First-principles data

When zinc molybdenum oxide (Zn2Mo3O8) (P6_3mc, #186) is calculated with HSE06 hybrid DFT, the magnetic moment is 0.00 μ_B/atom.
We ran r²SCAN+rVV10 on silver magnesium gallium selenide (AgMgGaSe3) (Cm, #8) and found that its formation enthalpy is -0.80 eV atom⁻¹.
We ran HSE06 hybrid DFT on BaGa2B2O7 (Cmcm, #63) and found that its minimum vertical separation between the two lowest conduction bands near the CBM (HSE06, up to 5 eV) is 2.02 eV.
When FeAl3 (C2/m) is measured, the formation enthalpy is -27 kcal/mol (298 K). When intermetallic FeAl3 (P4_2/mnm, #136) is calculated with r2SCAN meta-GGA, the formation enthalpy is -0.21 eV atom⁻¹.
We ran r2SCAN meta-GGA on intermetallic CaPt4In6 (I-42m, #121) and found that its formation enthalpy is -0.68 eV atom⁻¹.
When Sr2Rh3Sn (R-3m) is calculated with r2SCAN meta-GGA, the shear modulus is 43 GPa and the modulus of elasticity is 112 GPa.
We ran r²SCAN+rVV10 on intermetallic Hg2Cd (I4/mmm, #139) and found that its average volume per atom is 22.8 A^3/atom.
When Hf2Co3Si4 (Pbcn) is calculated with r2SCAN meta-GGA, the theoretical density is 9.17 g/cm³, the decomposition energy (negative if stable) is -1 meV per atom, the E_coh is 5.76 eV atom⁻¹ and the N(E_F) is 0.50 per eV per atom.